With r2SCAN + SOC, we obtain for holes in Ga2GeSe (I-42d) (remark: The undoped crystal's own electrons and holes change the coefficient by 10 μV/K or more up to 10¹⁸ per cm³ at 900 K, and the second set's often at heavier doping and lower temperature too. Those values hang on the gap, and on giving electrons and holes the same relaxation time. r2SCAN usually makes a gap too narrow. HSE06 gives these bands a gap of 1.14 eV) a 600 K Seebeck coefficient when doped to 1e+18 carriers per cubic centimeter of 636 μV/K, a 600 K Seebeck coefficient when doped to 1e+19 carriers per cubic centimeter of 440 μV/K, a 600 K Seebeck coefficient when doped to 1e+20 carriers per cubic centimeter of 254 μV/K and a 600 K Seebeck coefficient when doped to 1e+21 carriers per cubic centimeter of 106 μV/K.

With r2SCAN + SOC, we obtain for electrons in NbAg3S4 (P-43m) a 600 K Seebeck coefficient when doped to 1e+18 carriers per cubic centimeter of -719 μV/K, a 600 K Seebeck coefficient when doped to 1e+19 carriers per cubic centimeter of -521 μV/K, a 600 K Seebeck coefficient when doped to 1e+20 carriers per cubic centimeter of -324 μV/K and a 600 K Seebeck coefficient when doped to 1e+21 carriers per cubic centimeter of -136 μV/K.

Calculations on electrons in AgBa2Si3 (Fddd) with r2SCAN + SOC (remark: The undoped crystal's own electrons and holes change the coefficient by 10 μV/K or more up to 10¹⁹ per cm³ at 300 K, up to 10²⁰ at 600 K and up to 10²⁰ at 900 K, and the second set's often at heavier doping and lower temperature too. Those values hang on the gap, and on giving electrons and holes the same relaxation time. r2SCAN usually makes a gap too narrow. HSE06 gives these bands a gap of 0.17 eV) yield a 600 K Seebeck coefficient when doped to 1e+18 carriers per cubic centimeter of -54 μV/K, a 600 K Seebeck coefficient when doped to 1e+19 carriers per cubic centimeter of -65 μV/K, a 600 K Seebeck coefficient when doped to 1e+20 carriers per cubic centimeter of -146 μV/K and a 600 K Seebeck coefficient when doped to 1e+21 carriers per cubic centimeter of -101 μV/K.

Calculations on electrons in Cu4TiTe4 (I-42m) with HSE06 + SOC yield a 600 K Seebeck coefficient when doped to 1e+18 carriers per cubic centimeter of -665 μV/K, a 600 K Seebeck coefficient when doped to 1e+19 carriers per cubic centimeter of -467 μV/K, a 600 K Seebeck coefficient when doped to 1e+20 carriers per cubic centimeter of -274 μV/K and a 600 K Seebeck coefficient when doped to 1e+21 carriers per cubic centimeter of -114 μV/K.

With r2SCAN + SOC, we obtain for electrons in Al2Mg2S5 (P-3m1) a 600 K Seebeck coefficient when doped to 1e+18 carriers per cubic centimeter of -652 μV/K, a 600 K Seebeck coefficient when doped to 1e+19 carriers per cubic centimeter of -454 μV/K, a 600 K Seebeck coefficient when doped to 1e+20 carriers per cubic centimeter of -261 μV/K and a 600 K Seebeck coefficient when doped to 1e+21 carriers per cubic centimeter of -91 μV/K.

Calculations on holes in Zn3Cs2S4 (Ibam) with r2SCAN + SOC yield a 600 K Seebeck coefficient when doped to 1e+18 carriers per cubic centimeter of 730 μV/K, a 600 K Seebeck coefficient when doped to 1e+19 carriers per cubic centimeter of 532 μV/K, a 600 K Seebeck coefficient when doped to 1e+20 carriers per cubic centimeter of 338 μV/K and a 600 K Seebeck coefficient when doped to 1e+21 carriers per cubic centimeter of 161 μV/K.

Calculations on electrons in InVO4 (indium orthovanadate) (Cmcm) with HSE06 + SOC yield a 600 K Seebeck coefficient when doped to 1e+18 carriers per cubic centimeter of -748 μV/K, a 600 K Seebeck coefficient when doped to 1e+19 carriers per cubic centimeter of -550 μV/K, a 600 K Seebeck coefficient when doped to 1e+20 carriers per cubic centimeter of -352 μV/K and a 600 K Seebeck coefficient when doped to 1e+21 carriers per cubic centimeter of -166 μV/K.

With r2SCAN + SOC, we obtain for electrons in HfP2O6F2 (P-3m1) a 600 K Seebeck coefficient when doped to 1e+18 carriers per cubic centimeter of -641 μV/K, a 600 K Seebeck coefficient when doped to 1e+19 carriers per cubic centimeter of -443 μV/K, a 600 K Seebeck coefficient when doped to 1e+20 carriers per cubic centimeter of -248 μV/K and a 600 K Seebeck coefficient when doped to 1e+21 carriers per cubic centimeter of -70 μV/K.

Calculations on electrons in TaIrSr2O6 (C2/m) with HSE06 + SOC yield a 600 K Seebeck coefficient when doped to 1e+18 carriers per cubic centimeter of -670 μV/K, a 600 K Seebeck coefficient when doped to 1e+19 carriers per cubic centimeter of -472 μV/K, a 600 K Seebeck coefficient when doped to 1e+20 carriers per cubic centimeter of -276 μV/K and a 600 K Seebeck coefficient when doped to 1e+21 carriers per cubic centimeter of -100 μV/K.

Calculations on electrons in CrAg3O4Cl (P4/nmm) with HSE06 + SOC yield a 600 K Seebeck coefficient when doped to 1e+18 carriers per cubic centimeter of -714 μV/K, a 600 K Seebeck coefficient when doped to 1e+19 carriers per cubic centimeter of -516 μV/K, a 600 K Seebeck coefficient when doped to 1e+20 carriers per cubic centimeter of -320 μV/K and a 600 K Seebeck coefficient when doped to 1e+21 carriers per cubic centimeter of -140 μV/K.

Calculations on electrons in In2CdCu2Se5 (Cm) with HSE06 + SOC yield a 600 K Seebeck coefficient when doped to 1e+18 carriers per cubic centimeter of -270 μV/K and a 600 K Seebeck coefficient when doped to 1e+19 carriers per cubic centimeter of -118 μV/K.

With HSE06 + SOC, we obtain for electrons in NbAgS3 (Cmcm) a 600 K Seebeck coefficient when doped to 1e+18 carriers per cubic centimeter of -39 μV/K, a 600 K Seebeck coefficient when doped to 1e+19 carriers per cubic centimeter of -274 μV/K, a 600 K Seebeck coefficient when doped to 1e+20 carriers per cubic centimeter of -140 μV/K and a 600 K Seebeck coefficient when doped to 1e+21 carriers per cubic centimeter of -58 μV/K.

With HSE06 + SOC, we obtain for holes in Al2AuCuO4 (P-6m2) a 600 K Seebeck coefficient when doped to 1e+18 carriers per cubic centimeter of 698 μV/K, a 600 K Seebeck coefficient when doped to 1e+19 carriers per cubic centimeter of 500 μV/K, a 600 K Seebeck coefficient when doped to 1e+20 carriers per cubic centimeter of 304 μV/K and a 600 K Seebeck coefficient when doped to 1e+21 carriers per cubic centimeter of 125 μV/K.

With HSE06 + SOC, we obtain for holes in kesterite ZnAg2GeS4 (I-4) a 600 K Seebeck coefficient when doped to 1e+18 carriers per cubic centimeter of 722 μV/K, a 600 K Seebeck coefficient when doped to 1e+19 carriers per cubic centimeter of 524 μV/K, a 600 K Seebeck coefficient when doped to 1e+20 carriers per cubic centimeter of 331 μV/K and a 600 K Seebeck coefficient when doped to 1e+21 carriers per cubic centimeter of 159 μV/K.

Calculations on electrons in Y4N2Te2S (C2/m) with r2SCAN + SOC (remark: The undoped crystal's own electrons and holes change the coefficient by 10 μV/K or more up to 10¹⁸ per cm³ at 900 K, and the second set's often at heavier doping and lower temperature too. Those values hang on the gap, and on giving electrons and holes the same relaxation time. r2SCAN usually makes a gap too narrow. HSE06 gives these bands a gap of 1.51 eV) yield a 600 K Seebeck coefficient when doped to 1e+18 carriers per cubic centimeter of -635 μV/K, a 600 K Seebeck coefficient when doped to 1e+19 carriers per cubic centimeter of -437 μV/K, a 600 K Seebeck coefficient when doped to 1e+20 carriers per cubic centimeter of -242 μV/K and a 600 K Seebeck coefficient when doped to 1e+21 carriers per cubic centimeter of -63 μV/K.

Calculations on holes in BaSr3Bi2O (I4mm) with r2SCAN + SOC (remark: The undoped crystal's own electrons and holes change the coefficient by 10 μV/K or more up to 10¹⁹ per cm³ at 900 K, and the second set's often at heavier doping and lower temperature too. Those values hang on the gap, and on giving electrons and holes the same relaxation time. r2SCAN usually makes a gap too narrow. HSE06 gives these bands a gap of 0.68 eV) yield a 600 K Seebeck coefficient when doped to 1e+18 carriers per cubic centimeter of 453 μV/K, a 600 K Seebeck coefficient when doped to 1e+19 carriers per cubic centimeter of 267 μV/K, a 600 K Seebeck coefficient when doped to 1e+20 carriers per cubic centimeter of 97 μV/K and a 600 K Seebeck coefficient when doped to 1e+21 carriers per cubic centimeter of 37 μV/K.